Task: estimate the hybrid DFT (HSE06) result for Ta4GaAlC2 [P-6m2].
Answer: density of states within about 0.2 eV of the Fermi energy 0.291 states/eV per atom

Task: estimate the SevenNet-0 (machine-learned potential) result for SrMn2Bi2 [P-3m1] (remark: not the ground state).
Answer: V/N 30 Å3/atom

Q: What does r2SCAN-L give for cubic CaCd2In [Fm-3m, No. 225]?
A: The heat of formation is -0.3 eV per atom.

Task: estimate the DFT-PBEsol result for CsK2Rb2F5 [C2/m] (-3% uniaxial strain along [001]).
Answer: lowest zone-centre optic mode frequency (negative when imaginary) 50.17 cm-1, direction-averaged optical dielectric constant 2.185 and long-wavelength index of refraction (isotropic average) 1.478

Q: What does PET-OMat-S (machine-learned potential) give for tetragonal La2Co2O3S2 [I4/mmm, No. 139] (remark: not the ground state)?
A: The V/N is 16 Å3/atom.

Q: What does DFT (r2SCAN) give for cubic NbRu2Ti [Fm-3m, No. 225]?
A: The heat of formation is -0.5 eV per atom.

Q: What does DFT (r2SCAN) give for tetragonal RuCd2 [P4/mmm, No. 123]?
A: The largest local spin magnetic moment μ_spin is 0.574 Bohr magnetons, the free-carrier plasma energy averaged over all directions is 4.813 eV, the ωp (basal plane) is 4.915 eV, the Drude plasma energy ħω_p along the c axis is 4.601 eV, the ρ × λ (directional average) is 13.03 10⁻¹⁶ Ω m² and the resistivity–mean free path product in the basal plane is 13.19 10⁻¹⁶ Ω m².

Task: estimate the SevenNet-0 (machine-learned potential) result for rhombohedral Fe2Ni2Ga [R-3m, No. 166].
Answer: V/N 12 Å3/atom

Q: What does hybrid DFT (HSE06) give for CsRbSbF5 [Amm2] (+1.6% biaxial strain in the (100) plane)?
A: The calculated E_gap is 6.1 eV.

Q: What does hybrid DFT (HSE06) give for monoclinic YP5 [P21/m, No. 11] (-0.8% uniaxial strain along [010])?
A: The lowest zone-centre optic mode frequency (negative when imaginary) is 107.4 cm-1.

Task: estimate the SevenNet-0 (machine-learned potential) result for trigonal MgYIr2Ge2 [P-3m1, No. 164].
Answer: elastic constant C44 25.78 GPa, νH 0.376, isotropic aggregate VP 4.181 km s⁻¹, transverse sound velocity vt of the polycrystalline aggregate 1.863 km s⁻¹ and Debye temperature from elastic constants 240.2 K

Task: estimate the DFT-PBEsol result for monoclinic K2ThCu2S4 [C2/m, No. 12] (+1% biaxial strain in the (100) plane).
Answer: ΔE vs. the undeformed cell 1.166 meV per atom and average in-plane normal stress (+ tensile, − compressive) 0.817 GPa